We ran r2SCAN on orthorhombic perovskite sodium antimonate and found that its electrons per atom (filled shells, Sb 5s) is 0.6, its band centre from the valence band top (filled shells, Sb 5s) is -8.20 eV, its electrons per atom (filled shells, Sb 5p) is 1.1, its band centre from the valence band top (filled shells, Sb 5p) is -4.77 eV, its electrons per atom (filled shells, O 2p) is 5.1 and its band centre from the valence band top (filled shells, O 2p) is -2.00 eV.